Within DFT-r2SCAN, an O atom (bonded to 2 In and 2 Zn; 2.83 Å from the defect) at interstitial H (charge +1; as a hydroxyl; nearest metals Zn at 2.3 Å, Ga at 2.4 Å, In at 2.5 Å, In at 2.8 Å and Zn at 3.0 Å) in amorphous InGaZnO4 (cooled at 3 K/ps) (remark: not checked against measurements; a learned potential made the glass; includes a lasting rearrangement of the glass; without the cell's charged background, about 0.2 eV higher per unit of positive charge; with the core hole its sign may differ) is found to have an O 1s BE shift (initial state only) vs. mean O BE of the defect-free film of 0.03 eV and a change in the atom's initial-state O 1s binding energy on introducing the defect of -0.03 eV.